orthorhombic dinickel silicide (Ni2Si) [Pnma], Ga solute, chemical potentials bounded by the elemental phases or spontaneous vacancy formation, competing compounds not considered; RPBE on r2SCAN geometries (remark: the same calculation in r2SCAN missed its lab check); equilibrium activation energy of diffusion by Ni vacancies, from its most stable site (Ni-rich) 4.64 eV; equilibrium activation energy of diffusion by Ni vacancies, from its most stable site (Si-rich) 1.56 eV
amorphous oxide with a metal composition of In:Ga:Zn = 10:1:1, In atom (neighbours O at 2.09, 2.10, 2.14, 2.17 and 2.49 Å; nearest metal Zn at 3.22 Å; 1.8 Å from the defect) at an O vacancy (charge +2; the missing O was bonded to 3 In; nearest metals In at 1.8 Å, In at 2.4 Å, In at 2.5 Å, In at 3.2 Å and In at 3.3 Å); HSE06 ΔSCF on r2SCAN geometries (remark: not checked against measurements; a learned potential made the glass; without the cell's charged background, about 0.2 eV higher per unit of positive charge); core-level In 3d binding-energy shift (relative to its element's mean in the defect-free film) 0.67 eV
OH-terminated α-cristobalite SiO2(101) with 4.9 single Si-OH groups per nm², band of the Si-O stretch of OH bonded to Si (one mode per cell) at the reacting site after the step O-MoCl4* + H2S → O-MoCl3(SH)* + HCl (earlier: MoCl5 binds at O-H and loses Cl as HCl), in-plane cell area of 1.6 nm²; rev-vdW-DF2 (remark: not checked against measurements; the product may have lower forms); infrared intensity (per cell, field normal to the surface) 8.1 km/mol
aqueous [In(C2H8N2)3]³⁺, octahedral, singlet, ligand bound by 6 amine N; ligand, in any protonation state: ethylenediamine; B3LYP-D4/C-PCM with no outer waters; highest harmonic wavenumber 3544 cm-1
a rearranged form of fluorinated monoclinic HfO2(-111), with F, after adsorbing 6.1 HF per nm², 1.31 nm² cell; r2SCAN+rVV10 (remark: a rebuilt layer, which a real surface needn't reach); shift of the vacuum level from the unmodified surface (against the potential deep in the slab) -1.49 eV
bare Ag(111) slab, N atom (in H3N2; bonded to H and N, and to 2 Ag of the surface) of the adsorbed product of the step N2H4 → NHNH2* + H* (N2H4 dissociates at a bond to H), surface coverage 0.87 nm⁻²; RPBE ΔSCF on r2SCAN+rVV10 geometries (remark: the product may have lower forms); core-level N 1s binding energy (from the Fermi level, calibrated to one measured line) 397.97 eV
a bilayer of ZrSSe (Se-Zr-S from the bottom) on ZrSe2 with its upper layer shifted 5/12 of the cell's long diagonal from AbC CbA stacking, sites lettered from the bottom, anions in capitals, strained to a common lattice, AbC AcB is at 1/3; r2SCAN+rVV10 (remark: not checked against measurements); energy relative to AbC AcB stacking 7.71 meV per unit cell; interlayer spacing between the facing atomic planes 3.211 Å; electrostatic potential step (vacuum above minus below) 127.9 mV
a-InGaO (In:Ga = 1:5), O atom (bonded to 3 Ga; 2.84 Å from the defect) at interstitial H (charge -1; as H on metal; nearest metals Ga at 1.6 Å, Ga at 2.9 Å, In at 3.4 Å, In at 3.4 Å and Ga at 3.5 Å); r2SCAN (remark: such values missed their lab check; a learned potential made the glass; usually not the lowest form at this charge); quadrupole coupling C_Q of ¹⁷O 6.66 MHz; field-gradient asymmetry η 0.22
amorphous HfAl2O5, reaction Al-O + H2 → Al-H + H-O of one molecule with one Al-O bond, at one 1.8 Å bond picked for a low transition state, with the attacked Al bonded to 4 O, and the leaving O to 3 Al at angles of 120° and 131° to the bond; r2SCAN on r2SCAN+rVV10 geometries (remark: not checked against measurements; a learned potential made the glass; other bonds change too; the search is unsure in glasses with a metal; includes a lasting rearrangement of the glass); energy of the molecule beside the bond before it reacts (relative to the free gas and the empty glass) 0.64 eV
first transition state in the aqueous cleavage of the Si-O bond of Si(OH)3-OAs(OH)2 (a cluster model of arsenic-doped oxide) by H3PO4 with H3O⁺, 3 further explicit waters, etchant at 1 mol/L, its parts already together, associative path; at this point: Si-O forms and H transfer; ωB97M-V/SMD//B3LYP-D4; Si-O Wiberg bond order (bond to the leaving group) 0.68; intrinsic atomic orbital charge on the central Si 1.86 e; intrinsic atomic orbital charge on the leaving O -0.96 e; Si-O Wiberg bond order (forming bond) 0.40
single Pd_Si substitution 0.6 Å below the Si-terminated (10-11) surface of hexagonal MoSi2; BEEF-vdW on rescaled rev-vdW-DF2 geometries (remark: the same calculation in rev-vdW-DF2 missed its lab check on pure metals); substitution energy (Pd taken from solid Pd, Si returned to solid Si) 0.27 eV; segregation energy (from the like site 4.5 Å deep, negative if this site is favored) -1.25 eV
cyclo[C(CHO)CHCHCHCH]* → cyclo[C(CO)CHCHCHCH]* + H* on Ir(100); harmonic transition-state theory on RPBE//rev-vdW-DF2; log10 of the forward rate constant in s⁻¹ (200 °C) 6.6; log10 of the forward rate constant in s⁻¹ (300 °C) 7.7; log10 of the forward rate constant in s⁻¹ (400 °C) 8.5; log10 of the backward rate constant in s⁻¹ (300 °C, per site at unit coverages) 3.0